Formula, Symmetry, System, Method, Remark, Result
NaBeP, P63/mmc, -, AFQMC on cohesion (against r2SCAN), -, ΔE_coh (AFQMC − DFT) -0.06 eV per atom
hexagonal AlInO3, P6_3/mmc, -, G0W0 with the Bethe-Salpeter equation (from r2SCAN), "estimated for the indirect exciton, with the direct one at 4.95 eV", calculated Eg^opt (G0W0+BSE) 4.52 eV
orthorhombic Na2RbP, Pmmn, -, r2SCAN+rVV10, -, shear modulus 10 GPa; Young's modulus E 25 GPa
orthorhombic TiSe5, Cmcm, temperature: 300, a constant relaxation time in r2SCAN with spin-orbit coupling, -, "S (undoped, T = 300 K) -11 μV/K"
tetragonal AgPt5Si, P4/mmm, (112) surface, DFT (r2SCAN), -, work function φ 5.3 eV
Ac2Co2O3Se2, I4/mmm, -, DFT (r2SCAN), -, maximum magnetic moment on an individual atom 2.40 Bohr magnetons; magnetization 0.00 T; FM stabilisation energy against the most favourable competing order -102 meV per magnetic atom
cubic magnesium scandium sulfide, Fd-3m, (100) surface, DFT (r2SCAN), may be polar, surface energy σ 0.9 J/m2
Ba2HgS3, Pnma, (010) surface, DFT (r2SCAN), -, surface energy σ 0.5 J/m2